First-principles data

Calculations on Ba2AuP (space group R3m) with DFT (PBEsol) yield a cell volume per atom of 34.9 A^3/atom.

Calculations on InGa2Al2N5 (space group I-4m2) with DFT (PBEsol) yield a cell volume per atom of 11.7 A^3/atom.

Calculations on LaScAu2Ga2 (space group C2/m) with PET-MAD-S 1.6 (machine-learned potential) yield a cell volume per atom of 21.1 A^3/atom.

Calculations on Ga2SbS4 (space group I4/m) with GAM yield a cell volume per atom of 27.1 A^3/atom.

With r2SCAN meta-GGA, we obtain for Cs2KRhH6 (space group Fm-3m) a cell volume per atom of 17.3 A^3/atom.

With DFT (PBEsol), we obtain for Sc2GaN3 (space group I4/mmm) (ε_biax = -1% in the (001) plane) a cell volume per atom of 10.5 A^3/atom.

With optB88-vdW, we obtain for Ba2SrLa3Ca6 (space group I4mm) (remark: doubtful: it relaxed to a cell whose proportions differ from the given one's by over 8%) a cell volume per atom of 41.3 A^3/atom.

Calculations on Hf3TiO8 (space group I-42m) with HSE06 hybrid DFT yield a cell volume per atom of 10.9 A^3/atom.

Calculations on CsZnAs (space group P4/nmm) with rSCAN yield a cell volume per atom of 28.7 A^3/atom.

Calculations on FrGaS2 (space group C2/c) with PET-MAD-S 1.6+D3(BJ) (machine-learned potential) yield a cell volume per atom of 32.2 A^3/atom.

Calculations on LaYAuPd (space group F-43m) with rVV10 yield a cell volume per atom of 24.9 A^3/atom.

With r²SCAN+SOC, we obtain for AuInSn (space group P2/m) a cell volume per atom of 23.1 A^3/atom.